First-principles data

Compound, Space group, Case, Method, Remark, Result
SrSbF7, P-1, -, r2SCAN, -, highest phonon frequency 712 cm-1; highest longitudinal phonon frequency at gamma 712 cm-1; mean phonon frequency 281 cm-1; Debye temperature of the mean phonon frequency 540 K; widest phonon gap 210 cm-1; zero point energy 52.3 meV/atom
KLi6BiO6, R-3m, at 300 K, r2SCAN, -, frequency below which heat is carried in 100 nm grains (50%) 82 cm-1; frequency below which heat is carried in 100 nm grains (90%) 356 cm-1
Ag2CdSiTe3S, Cm, -, r2SCAN+rVV10 and r2SCAN, signs depend on the cell's orientation, piezoelectric strain coefficient (d31) -3.1 pC/N; piezoelectric strain coefficient (d32) 4.0 pC/N; piezoelectric strain coefficient (d33) -0.5 pC/N; piezoelectric strain coefficient (d35) 0.7 pC/N
PbVO3Cl, Pnma, hole carriers, r2SCAN+SOC, -, highest power factor over relaxation time (300 K) 16 ×10¹⁰ W/(m K² s); highest power factor over relaxation time (600 K) 20 ×10¹⁰ W/(m K² s); highest power factor over relaxation time (900 K) 21 ×10¹⁰ W/(m K² s)
Cs2Na2IrO4, C2/m, -, HSE06, -, electronic permittivity 3.58; refractive index 1.89; birefringence 0.159; reflectance below the gap 0.095; electronic polarisability 18.2 Å³ per formula unit
Fe2AlGe, P4/mmm, -, r2SCAN, -, strongest Raman line efficiency 0 ×10⁻⁹ per cm per sr; total Raman efficiency 0 ×10⁻⁹ per cm per sr
Na3MoO3N, Pmn2_1, -, r2SCAN, -, largest Pockels coefficient 3.39 pm/V; largest n3r 17.3 pm/V; largest n3r over the permittivity along the field 3.08 pm/V
CdI2-type vanadium(II) iodide, -, 300 K, r2SCAN+U+rVV10, -, frequency below which heat is carried in 100 nm grains (50%) 55 cm-1; frequency below which heat is carried in 100 nm grains (90%) 81 cm-1